Simulation summary

We ran DFT-r2SCAN on Mo₂CrB₂ [P4/mbm] and found that its largest atom-resolved magnetic moment is 1.26 μ_B, its net magnetization is 0.00 T, its abs((N_↑ − N_↓)/(N_↑ + N_↓)) at EF is 0.00 % and its FM stabilisation energy against the most favourable competing order is -24 meV per magnetic atom.
When Tl₂Ag₂TiS₄ [I-42m] is calculated with r2SCAN+rVV10, the enthalpy of formation is -0.66 eV atom⁻¹.
We ran r2SCAN+rVV10 on a (110) slab of Ta₄SiTe₄ [Pbam] and found that its workfunction is 4.87 eV.
We ran DFT-HSE06 on Sr₂Hf₇O₁₆ [R-3] and found that its calculated minimum direct energy gap is 6.35 eV.
We ran r2SCAN with spin-orbit coupling on rock-salt tin monoselenide and found that its signed inversion gap at the r2SCAN level (positive if normal, negative if inverted) is -0.60 eV.
We ran r2SCAN+rVV10 on the (111) surface of double perovskite Cs2NaScCl6 [Fm-3m] (atoms: as cut, against: water) and found that its semilocal ionisation potential IP = E_vac − EV is 5.47 eV, its EA (semi-local DFT) is 1.07 eV, its conduction-band margin for HER at pH 7 without a hybrid functional is 2.96 eV, its VBM depth below the O₂/H₂O level at pH 7 (semi-local functional) is 0.21 eV and its semilocal min(HER margin, OER margin) at pH = 7 is 0.21 eV.
We ran r2SCAN with the RPA's correction on a neutral B vacancy in AlB2-type ZrB2 [P6/mmm] and found that its RPA-corrected E_vac (most electronegative element) is 3.50 eV.
When a (112) slab of CaBe2Ge2-type LaNi₂As₂ is calculated with the study of adsorption in HSE06 (starting from r2SCAN's structures), the energy of adsorption of COOH from the Heyd–Scuseria–Ernzerhof (HSE06) functional is -1.56 eV, the HSE06-calculated ΔΔE_ads(COOH − HCOO) is 0.705 eV and the energy of adsorption of HCOO from the Heyd–Scuseria–Ernzerhof (HSE06) functional is -2.27 eV.
We ran r2SCAN+rVV10 on a (100) slab of ScTeSe₄ [C2/m] and found that its specific surface energy is 0.17 J/m2.
We ran r2SCAN0 on β-strontium orthosilicate and found that its net magnetization is 0.00 μ_B/atom.
We ran DFT-r2SCAN on SrSn2P2 [R-3m] and found that its bulk modulus is 47 GPa.
When lanthanum(III) tungstate (La₂W₃O₁₂) [C2/c] is calculated with DFT-HSE06, the calculated minimum direct energy gap is 5.47 eV, the bandgap calculated with spin–orbit coupling (SOC) is 5.36 eV, the crystal density is 6.50 g/cm3 and the formation energy with respect to competing phases is -19 meV/atom. As measured, La2W3O12 (C2/c) has a density of 6570 kg/m³, or 6.57 g/cm³.
When tetrasulfur dinitride (S₄N₂) [P4₂nm] is calculated with evGW0 from r2SCAN, the minimum direct band gap (evGW0) is 3.41 eV.
We ran DFT-r2SCAN on the (20-21) surface of CaCu5-type LaNi5 [P6/mmm] and found that its specific surface energy is 1.85 J/m2.
When ordered Mg₀.₄Cd₀.₂Zn₀.₄Se [Imm2] is calculated with an optimally tuned hybrid (PBE-based), the tuned SR EXX fraction is 36.0 % and the quadratic spread of the Wannier function used to tune the functional is 2.65 Å².
When a (211) slab of Ta₄CoBe [I422] is calculated with the study of adsorption in HSE06 (starting from r2SCAN's structures) (remark: on one of two sides that nearly tie), the Ead of O using HSE06 is -2.606 eV.
When 1T-platinum disulfide is calculated with rev-vdW-DF2, the exfoliation energy per unit area is 23.19 meV/Å².
We ran DFT-r2SCAN on a (120) slab of Ti₁₁Co₄Ga₉ [Cmmm] and found that its specific surface energy is 1.87 J/m2.
We ran DFT-r2SCAN on RaZrO₃ [Pm-3m] and found that its mean atomic volume is 15.3 Å^3/atom.
We ran r2SCAN+D4 on a (001) slab of Y₃C [Immm] and found that its specific surface energy is 0.93 J/m2.
When a (11-20) slab of ordered HgSe₀.₂S₀.₈ [R3m] is calculated with DFT-r2SCAN, the E_vac − E_VBM is 5.70 eV.
We ran DFT-r2SCAN on a (011) slab of MgAu₁₄In [Amm2] (remark: perhaps lowered by a distortion) and found that its specific surface energy is 0.88 J/m2.
When a (0001) slab of MgIn₂SnO₆ [R3] is calculated with DFT-r2SCAN (remark: may be polar), the specific surface energy is 1.33 J/m2.
We ran DFT-r2SCAN on a (11-1) slab of double perovskite Ca₂AlNbO₆ and found that its E_vac − E_VBM is 5.41 eV.
When Sr₁₆CdCo₇Te₈O₄₈ [P-1] is calculated with r2SCAN+U (remark: the magnetic order is undecided), the net magnetization is 0.04 μ_B/atom.
When Bi8Se3 [R-3m] is calculated with r2SCAN+D4, the equilibrium crystal shape (ECS) elongation is 1, the flatness of the Wulff polyhedron is 1.98, the percentage area of the main crystallographic form in the equilibrium habit is 48 %, the Wulff-averaged surface energy is 0.35 J/m2, the formation energy E_f of 5 nm NPs is -0.087 eV atom⁻¹ and the particle sphericity from the Wulff construction is 0.81.
We ran DFT-HSE06 on K₃AuTe [Cmcm] and found that its calculated band-gap energy is 2.27 eV.
When the V_Ru (q = 0) defect in WRu₃ [P6₃/mmc] (in the ruthenium-rich limit) is calculated with DFT-r2SCAN, the E_form is 2.81 eV.
We ran the study of adsorption in HSE06+D4 (starting from r2SCAN's structures) on a (110) slab of 3C-silicon carbide and found that its S adsorption energy (HSE06+D4) is -1.72 eV.
When a (11-22) slab of Pd₂SnTe [P-6m2] is calculated with r2SCAN+rVV10, the workfunction is 4.63 eV.
When LiMnI₃ [C2/m] is calculated with DFT-HSE06, the calculated minimum direct energy gap is 4.22 eV.
When Ba2MgTeO6 [Fm-3m] is calculated with HSEsol, the mean atomic volume is 13.0 Å^3/atom.